Calculated properties

MgZn$_3$Te$_4$ (P-43m)
functional: revPBE
remark: doubtful: it includes the strain energy of another functional's geometry
energy of mixing from MgTe and ZnTe in the F-43m structure: 17.57 meV/atom